First-principles data

Q: What does r²SCAN with HSE06 band edges give for a Mn dopant on a Zn site in monoclinic RbZn$_4$B$_3$O$_9$ (space group P2/c, no. 13) (4g site at (0.21, 0.33, 0.56), under growth conditions most favorable to the defect)?
A: The formation energy with Fermi level at valence band top (charge 0) is 0.12 eV.

Task: estimate the r²SCAN with HSE06 band edges result for a vacancy on the Mg sublattice in orthorhombic MgBaO$_2$ (space group Cmcm, no. 63) (at the chemical potential limit most favorable to the defect).
Answer: formation energy with Fermi level at valence band top (charge +4) 1.91 eV

Q: What does r²SCAN with HSE06 band edges give for interstitial Te in BaGeTeO6 (space group P-6c2) (in the growth that favours it most)?
A: The formation energy with Fermi level at valence band top (charge +1) is 0.83 eV.

Task: estimate the r²SCAN with HSE06 band edges result for a W dopant on a Bi site in monoclinic ScBiSr$_2$O$_6$ (space group P2$_1$/c, no. 14) (at the chemical potential limit most favorable to the defect).
Answer: formation energy with Fermi level at valence band top (charge +1) -2.75 eV

Task: estimate the r²SCAN with HSE06 band edges result for a Si dopant on a Ti site in anatase titania (at the chemical potential limit most favorable to the defect).
Answer: formation energy with Fermi level at valence band top (charge +3) -1.78 eV, formation energy with Fermi level at valence band top (charge +1) 0.28 eV and formation energy with Fermi level at valence band top (charge 0) 1.05 eV

Q: What does r²SCAN with HSE06 band edges give for a Cl dopant on an O site in monoclinic Hg$_2$AsO$_4$F (space group C2/c, no. 15) (8f (0.14, 0.3, 0.36), at equilibrium with the competing phases the host would decompose into)?
A: The formation energy with Fermi level at valence band top (charge +1) is -0.21 eV.

Q: What does r²SCAN with HSE06 band edges give for Hf vacancy in pyrochlore La2Hf2O7 (space group Fd-3m) (in the growth that favours it most)?
A: The formation energy with Fermi level at valence band top (charge +4) is 1.30 eV.

Q: What does r²SCAN with HSE06 band edges give for Sb on Sn's site in TiSn9O20 (space group C2/m) (site 4i at 0.4 0 0.9, in the growth that favours it most)?
A: The formation energy with Fermi level at valence band top (charge 0) is 0.39 eV.

Task: estimate the r²SCAN with HSE06 band edges result for a La dopant on a Ba site in tetragonal HfBaN$_2$ (space group P4/nmm, no. 129) (at the chemical potential limit most favorable to the defect) (remark: further charges may be stable).
Answer: formation energy with Fermi level at valence band top (charge +1) -1.67 eV and formation energy with Fermi level at valence band top (charge 0) 0.61 eV

Q: What does r²SCAN with HSE06 band edges give for Zr on Hf's site in orthorhombic-I HfO2 (space group Pbca) (in the growth that favours it most) (remark: further charges may be stable)?
A: The formation energy with Fermi level at valence band top (charge 0) is 0.05 eV, the formation energy with Fermi level at valence band top (charge -1) is 6.04 eV and the formation energy with Fermi level at valence band top (charge -2) is 12.30 eV.

Q: What does r²SCAN with HSE06 band edges give for a Sn dopant on a Ga site in monoclinic Ga$_2$Ba$_4$O$_7$ (space group P2$_1$/c, no. 14) (Wyckoff position 4e (0.07, 0.07, 0.2), at the chemical potential limit most favorable to the defect) (remark: further charges may be stable)?
A: The formation energy with Fermi level at valence band top (charge 0) is 1.37 eV.

Task: estimate the r²SCAN with HSE06 band edges result for a W dopant on a Sb site in hexagonal perovskite MgBa$_3$Sb$_2$O$_9$ (at the chemical potential limit most favorable to the defect).
Answer: formation energy with Fermi level at valence band top (charge +1) -2.57 eV, formation energy with Fermi level at valence band top (charge 0) 1.52 eV and formation energy with Fermi level at valence band top (charge -1) 5.84 eV

Q: What does r²SCAN with HSE06 band edges give for an Al dopant on a Ge site in cubic BGO (space group I-43d, no. 220) (at the chemical potential limit most favorable to the defect) (remark: further charges may be stable)?
A: The formation energy with Fermi level at valence band top (charge 0) is 1.74 eV and the formation energy with Fermi level at valence band top (charge -1) is 2.50 eV.

Task: estimate the r²SCAN with HSE06 band edges result for W on Sb's site in PbSb2O6-type CaSb2O6 (space group P-31m) (in the growth that favours it most).
Answer: formation energy with Fermi level at valence band top (charge +1) -2.17 eV, formation energy with Fermi level at valence band top (charge 0) 1.67 eV and formation energy with Fermi level at valence band top (charge -1) 6.54 eV

Q: What does r²SCAN with HSE06 band edges give for a W-on-Y antisite defect in monoclinic WYN$_3$ (space group P2$_1$/m, no. 11) (in equilibrium with the host's decomposition products)?
A: The formation energy with Fermi level at valence band top (charge +3) is -1.88 eV, the formation energy with Fermi level at valence band top (charge +2) is -0.45 eV, the formation energy with Fermi level at valence band top (charge +1) is 1.28 eV, the formation energy with Fermi level at valence band top (charge 0) is 3.42 eV and the formation energy with Fermi level at valence band top (charge -1) is 5.91 eV.

Q: What does r²SCAN with HSE06 band edges give for an O-on-P antisite defect in hexagonal Ba$_3$BO$_3$P (space group P6$_3$/mmc, no. 194) (at the chemical potential limit most favorable to the defect)?
A: The formation energy with Fermi level at valence band top (charge +1) is 0.36 eV.